DFT results

amorphous SiO2 bearing 2.1 O-bound trimethylsilyl (TMS) groups and 2.1 OH per square nanometer, band of the rock of CH3 bonded to Si (the 3rd highest in wavenumber of 3 such; 4 modes per cell), computational cell 1.5 nm² in area / PBEsol (remark: such values missed their lab check in r2SCAN+rVV10; one small patch, and a learned potential made the glass) / mean harmonic wavenumber weighted by IR intensity: 653 cm⁻¹